First-principles data

Calculations on gaseous Ti(OMe)4 (name: tetramethoxotitanium) with ωB97M-V//ωB97X-D3(BJ) yield an O(2p) character of the hole left by vertical ionisation of 79 %, a H(1s) character of the hole left by vertical ionisation of 14 %, a C(2p) character of the hole left by vertical ionisation of 5 % and a hole-orbital RMS radius (vertical ionisation) of 2.1 Å.
Calculations on gaseous P(OH)3 (name: trihydroxyphosphine) with ωB97M-V//ωB97X-D3(BJ) yield an O(2p) character of the hole left by vertical ionisation of 37 %, a P(3p) character of the hole left by vertical ionisation of 32 %, a P(3s) character of the hole left by vertical ionisation of 23 % and a hole-orbital RMS radius (vertical ionisation) of 1.6 Å.
With ωB97M-V//ωB97X-D3(BJ), we obtain for gaseous Zr(OMe)4 (name: tetramethoxozirconium) an O(2p) character of the hole left by vertical ionisation of 79 %, a H(1s) character of the hole left by vertical ionisation of 14 %, a C(2p) character of the hole left by vertical ionisation of 6 % and a hole-orbital RMS radius (vertical ionisation) of 2.4 Å.